Ga replacing As near the interface of Al2O3 on As-terminated GaAs(001), 6.5 Å into the GaAs from interface 2, the lower As-terminated (001) face of GaAs against Al2O3, at a site bonded to 4 Ga
functional: TASK
remark: one site in one model; not converged with the cell's size; the same calculation in HSE06 missed its lab check
spacing of the (q/q−1) and (q+1/q) charge transition levels, U_eff = ε(q/q−1) − ε(q+1/q), at q = 0: 0.45 eV
spacing of the (q/q−1) and (q+1/q) charge transition levels, U_eff = ε(q/q−1) − ε(q+1/q), at q = -1: 0.43 eV

Al4Sb3As (space group P-43m), I on As's site, an ordered alloy
functional: DD-RSH-CAM
r_min(I–Al), charge state q = +1: 2.84 angstrom
off-centre displacement of the I atom at charge +1: 0.06 angstrom
r_min(I–Al), charge state q = 0: 2.84 angstrom
off-centre displacement of the I atom at charge 0: 0.07 angstrom

hydroxylated hexagonal La2O3(0001), with 10.0 OH per nm², I atom (in H2ISi; bonded to Si) of reacted SiH2I2 (split into H2ISi (on O) and I (on La)), coverage 0.83 per nm²
functional: PBEsol ΔSCF on r2SCAN+rVV10 geometries
remark: its lab check passed, but had no case like this; one of several forms of this termination; the surface is metastable, as it has a lower form; other products may be lower; a little less sure, as it converged slowly
binding energy Eb of the iodine 3d5/2 level with respect to the vacuum level of the surface without adsorbates (calibrated to one measured line): 623.87 eV

Hf(HI)NI3 adsorbed on the Hf/N-terminated HfN(100) surface
functional: rev-vdW-DF2
Hf–N bond distance in the adsorbate: 1.90 angstrom

clean (110) surface of InP, adsorbed product of the step NH3 → NH2* + H* (NH3 dissociates at a bond to H), coverage 0.68 per nm²
functional: r2SCAN on r2SCAN+rVV10 geometries
remark: the product may have lower forms
change in vacuum level on adsorption (after minus before): 0.09 eV

clean InSb (110) facet, reaction PH2C(CH3)3(g) → PHC(CH3)3* + H* (dissociative adsorption; PHC(CH3)3 goes to the In atom and H to the Sb atom) at two bonded surface atoms (bare In and bare Sb), 1.80 nm² cell
functional: transition-state theory on rev-vdW-DF2//r2SCAN+rVV10
remark: r2SCAN+rVV10 missed its lab check on barriers
log10 k_ads→TS (k in s⁻¹) at 300 °C: 0.2
log10 k_ads→TS (k in s⁻¹) at 400 °C: 2.1
log10 k_ads→TS (k in s⁻¹) at 500 °C: 3.5

thermally activated (plasma-free) ALD of NiSi on NiSi(111) exposing both Ni and Si, exposures in the order Ni(CO)4, SiH4, H2, doses: 10 Pa for 2 s then 100 Pa for 10 s then 100 Pa for 10 s, with 5 s purges
functional: a mean-field microkinetic model on RPBE//rev-vdW-DF2 (worse than guessing on published processes)
remark: this model missed its lab check; growth from the precursor alone may be false; the model has no sink for the precursor's carbon, so any that stays limits growth; no growth of NiSi; that may be false, as this functional puts deposition too far uphill
net Ni deposition per ALD cycle at 300 °C: 0.00 atoms/nm²
net Si deposition per ALD cycle at 300 °C: 0.044 atoms/nm²

MoSi2 (space group I4/mmm, tetragonal), Nb atom occupying a Si lattice site
functional: DFT (r2SCAN)
Nb Bader charge: 1.01 e
local magnetic moment on Nb: 0 μB
Ω_rel: 8.9 Å^3
nearest Nb–Mo separation: 2.64 angstrom
nearest Nb–Si separation: 2.65 angstrom

O2 on GaAs(100)-(2×2) terminated by As-S dimers, coverage 0.78 per nm², reacted: split into 2 × O (on As and Ga), 1 O-O bond opened
functional: ωB97M-V//r2SCAN+rVV10
remark: not checked against measurements; other products may be lower
reactive adsorption energy from the gas (negative if exothermic): -3.76 eV

reaction Ni(Me-amd)2* + O* → Ni(Me-amd)* + CH3NC(CH3)(O)NCH3* on Ni(111), Me-amd: N,N'-dimethylacetamidinate
functional: harmonic transition-state theory on rev-vdW-DF2
remark: this method missed its lab check on barriers; only an estimate, as no saddle converged
base-10 logarithm of the per-site forward rate constant in s⁻¹ at 200 °C and unit coverages: -15.0
base-10 logarithm of the per-site forward rate constant in s⁻¹ at 300 °C and unit coverages: -10.0
base-10 logarithm of the per-site forward rate constant in s⁻¹ at 400 °C and unit coverages: -6.5
log10 of the reverse reaction rate per site in s⁻¹ at unit coverages and 300 °C: 2.0

reaction CuCl* → Cu* + Cl* on Al-terminated θ-CuAl2(001) precovered with 19.2 H per nm², 1.46 nm² cell
functional: RPBE//rev-vdW-DF2
remark: the surface itself rearranges; the barrier may be too high, as the path starts above the reactants' lowest state; the saddle has no imaginary mode on a rigid slab; the layer rearranges into a higher form than its reference, and a lower one may exist; the saddle is mainly another motion than the bond's breaking
reverse activation barrier from the separately adsorbed products: 0.84 eV

beta-Ga2O3, Na atom occupying a Ga lattice site, on the Ga site with 6 O neighbours at a mean 2.00 Å, net spin 1 μB at charge +1 and 0 μB at charge 0
functional: hybrid DFT (HSE06)
remark: the carrier changes its orbital on the way; such barriers missed their lab check, and real ones can be far lower
classical barrier to electron trapping by the defect in charge state +1, from configuration-coordinate curves: 0.72 eV
ΔEb for e⁻ capture (Marcus), initial charge state +1: 0.98 eV

wurtzite AlN (space group P63mc, hexagonal), O-Mg pair (O_N–Mg_Al), charge +1, spin 1/2, about Cs symmetry, nucleus: N with 4 Al at 1.89 to 1.90 Å, 2.92 Å from the atom with the most spin, mean of 2 alike
functional: DD-PBE0 on HSE06 geometries
¹⁴N isotropic hyperfine coupling constant: 2.18 MHz
¹⁴N anisotropic hyperfine constant b (A∥ = a + 2b): 3.32 MHz
¹⁴N nuclear quadrupole coupling constant: 0.44 MHz
N↑ − N↓ in the atom's Voronoi cell: 0.059 electrons

initially bare α-Al2O3(0001), after adsorbing 7.3 HF per nm², 1.37 nm² cell
functional: HSE06//r2SCAN+rVV10
remark: a rebuilt layer, which a real surface needn't reach
lowest unoccupied eigenvalue of the upper half of the slab, aligned to the vacuum level: -1.31 eV

HfSiO4 (space group I41/amd, tetragonal), Ru interstitial migration, path: the lowest for long-range travel along one line, charge +2
functional: DFT (r2SCAN)
remark: a change of spin could lower the barrier; the supercell may bias an open shell's anisotropy; a doubtful electronic state; not checked against measurements
diffusion barrier at -1.5% volume change under isotropic (hydrostatic) strain: 2.253 eV
diffusion barrier at +1.5% volume change under isotropic (hydrostatic) strain: 1.971 eV
Em at -2% biaxial (001) in-plane strain: 2.594 eV
Em at +2% biaxial (001) in-plane strain: 1.566 eV
migration energy at -1% strain under uniaxial stress along [100], most favorable orientation: 2.288 eV
migration energy at +1% strain under uniaxial stress along [100], most favorable orientation: 2.042 eV

rutile SnO2, Al-Al pair (Al_Sn–Al_Sn), in its lowest form at each charge
functional: hybrid DFT (HSE06)
remark: the supercell may bias an open shell's anisotropy; not checked against measurements
minimum eigenvalue of the elastic dipole tensor P(q = -1), electron chemical potential at the VBM (positive for a defect that expands the host): -26.3 eV
intermediate principal component of the defect elastic dipole in charge state -1, Fermi energy at the valence-band maximum, positive for a defect that expands the host: -21.5 eV
P1 in the -1 charge state for EF = Ev (elastic dipole principal values ordered P1 ≥ P2 ≥ P3, positive for dilatation of the crystal): -11.3 eV